DFT results

We ran PBE on monoclinic Mg3Zn3SSe5(010) surface [#8] (slab thickness = 12.3 Å) and found that its ionization energy is 6.0 eV.